DFT results

[r²SCAN] Co5Ni7 [Cmmm]: bulk elastic modulus = 223 GPa
[r²SCAN] RuNb5Ti2 [#55]: volume per atom = 17.0 Å³/atom